Simulation summary

compound & symmetry & method & remark & ΔE_mix vs. I-42d CuBSe2 and I-42d AgBSe2 [meV per atom] \\
\hline
AgCuB2Se4 & I-4 & PBEsol & doubtful: the cell and its end members may not have kept one structure & 21.72 \\